Simulation summary

DFT (r2SCAN) gives Bi2PtPd9 in #123 a CIELAB lightness of 85, a CIELAB a* of -1, a CIELAB b* of 2 and a CIELAB chroma C* of 2.